Computed values

- Mn4Co3Ni (I4/mmm, tetragonal), (100) surface plane, 6.0 Å slab: MEAM (force field) surface energy 1.67 J/m²
- TiCoSi (P31m, trigonal), Y dopant on a Ti site, substituted fraction x = 1/9: r2SCAN substitution energy 1.43 eV
- LaNiGa3 (I4mm), Zn substituting for Ga (6-fold site), 1 in 15: r2SCAN lattice constant a 4.280 Å, lattice constant c 10.21 Å, mean distance from the doped site to its 2 nearest neighbours 2.455 Å, change in volume per atom -0.144 %
- MgZrAl, thin (10-10)-oriented layer, around 14 Å in thickness, indices relative to the ordered structure's axes: LDA calculated band gap 0.00 eV
- HfZr4NbN6 (P3m1), Se substituting for N (site 6 of 6), 1 in 18: TM (remark: doubtful: it includes the strain energy of another functional's geometry) substitution energy 3.34 eV
- Mg3Zn3S4Se2 (Cm, monoclinic), As dopant on a Se site (next to 2 Mg and 2 Zn), substituted fraction x = 1/6: HSE06 lattice constant a 14.81 Å, lattice constant b 3.942 Å, lattice constant c 9.546 Å, mean distance from the doped site to its 4 nearest neighbours 2.536 Å, change in volume per atom 0.192 %
- ordered Ta0.5Nb0.5N (P321, trigonal): PBEsol density of states within about 0.4 eV of the Fermi level 0.132 states/eV per atom
- La6Co2Pd (P-31m, trigonal), (11-20) surface plane, 10.4 Å slab: HSE12s calculated band gap 0.00 eV
- PdAgS4 (P2/c, monoclinic), (010) surface plane, 7.7 Å slab: r2SCAN work function 5.26 eV
- Al2AsSb (Cm), Se substituting for Sb (site 1 of 3), 1 in 8: TM density of states within about 0.4 eV of the Fermi level 0.281 states/eV per atom
- CsCl-type nickel monoaluminide: PBEsol calculated band gap 0.00 eV [measured: band gap 0 eV (CsCl structure, metallic, no gap)]
- Y4RuIr2 (R-3m, rhombohedral): BLYP density of states within about 0.2 eV of the Fermi level 0.481 states/eV per atom
- Na2ScCrO4 (P2/m): r2SCAN largest spin moment on one atom 2.604 μB
- W2Mo4C5Si (P3m1, trigonal): HSE06 density of states within about 0.4 eV of the Fermi level 0.244 states/eV per atom, shear modulus (Hill average) 226.2 GPa, Young's modulus (Hill average) 560.9 GPa, elastic constant C11 590.5 GPa, elastic constant C12 251.0 GPa, elastic constant C13 195.8 GPa
- SrCo4Ge6, (001) film, about 8 Å thick (on the ordered crystal's own axes), with Sn for the outermost Ge: r2SCAN work function 4.72 eV
- In2PAs (P3m1), neutral P vacancy, 36-atom cell: HSE03 largest spin moment on one atom 0.051 μB
- Ca2RhPd3Ge4 (P-4m2), neutral Rh vacancy, 40-atom cell: PBEsol density of states within about 0.4 eV of the Fermi level 0.464 states/eV per atom
- AgHg2I5 (P1, triclinic), neutral antisite Hg on the Ag sublattice, supercell size: 32 atoms: PBEsol calculated widest gap near the Fermi level 1.066 eV, calculated gap between filled and empty levels 0.000 eV
- Bi2S2Te (R3m), sheet, 1 layer: mTASK (remark: doubtful) electron affinity 4.46 eV
- Sc6BiO12 (R-3, rhombohedral): r2SCAN energy of formation -3.16 eV per atom
- Ti3Ru (Immm, orthorhombic): LDA transverse speed of sound in a polycrystal 3.344 km/s, elastic Debye temperature 453.7 K
- Ti4FeCoIn2 (P-1): HSE03 (remark: doubtful: it includes the strain energy of another functional's geometry) energy of mixing from Ti2CoIn and Ti2FeIn in the C2/m structure 15.24 meV/atom
- Li2MgCdAs2 (P-4m2): PET-MAD-S 1.6 (machine-learned potential) elastic constant C44 39.44 GPa, Poisson's ratio (Hill average) 0.206, longitudinal speed of sound in a polycrystal 4.939 km/s, transverse speed of sound in a polycrystal 3.006 km/s, elastic Debye temperature 364.2 K
- Ta6W5Mo (Immm, orthorhombic), (010) surface plane, 20.4 Å slab: EAM (force field) surface energy 2.25 J/m²
- ordered In0.2Ga0.6Al0.2P0.6As0.4 (C222, orthorhombic): PET-OMAD-S (machine-learned potential) shear modulus (Hill average) 36.54 GPa, Young's modulus (Hill average) 93.29 GPa, highest zone-centre vibration of the computed cell 381.3 cm⁻¹, energy of mixing from In4AlP3As2 and Ga4AlP3As2 in the I-4m2 structure 9.219 meV/atom, Poisson's ratio (Hill average) 0.277, Vickers hardness (empirical estimate) 5.518 GPa
- Sc6Ag5Sn (Immm), (001) surface, 21.7 Å film: HSE06 (remark: doubtful: it includes the strain energy of another functional's geometry) surface energy 1.29 J/m²
- LaFe2Si, thin (11-20)-oriented layer, around 8 Å in thickness, indices relative to the ordered structure's axes, outermost Fe exchanged for Os: PBEsol+DMFT calculated band gap 0.00 eV
- LaZnPS (R-3m), neutral P vacancy, 32-atom cell: HSE06 calculated widest gap near the Fermi level 1.102 eV, calculated gap between filled and empty levels 0.000 eV
- K2BaCd2Te4 (C2/m, monoclinic), (010) surface plane, 9.2 Å slab: PBEsol+D3(BJ) calculated band gap 0.94 eV
- Ti3IrO (I4/mcm, tetragonal): r2SCAN lattice constant a 5.682 Å, lattice constant c 8.323 Å
- orthorhombic perovskite CaVO3, (100) surface plane, 8.0 Å slab: HISS largest spin moment on one atom 0.906 μB
- Ti2RuSi2, thin (100)-oriented layer, around 9 Å in thickness, indices relative to the ordered structure's axes, outermost Ti exchanged for Hf: HSE06 calculated band gap 0.00 eV